Calculated properties

WRu2 (space group I41/amd)
functional: DFT (r2SCAN)
cell length a: 3.816 Å
c lattice constant: 23.62 Å
calculated density: 14.91 g/cm^3
average nearest-neighbour interatomic distance: 2.672 Å
minimum distance between any two atoms: 2.658 Å

CaGe2O5 (space group P-1), Nb_Ca, Nb doping level: 16.7%
functional: r²SCAN+D3(BJ)
remark: doubtful: the moment doesn't fit the electron count, so bands are partly filled on this k-mesh
total magnetic moment per cell: 2.066 μB
highest spin moment of any atom: 1.175 μB

Ga6PAs2Sb3 (space group P1), Te_Sb (site 3 of 3), 1/6 substitution
functional: MS1
remark: doubtful: it includes the strain energy of another functional's geometry
energy of substitution: 0.08 eV

Cu5Pt6As (space group Immm), (001) surface plane, 5.9 Å thick
functional: DFT (r2SCAN)
work function Φ: 5.15 eV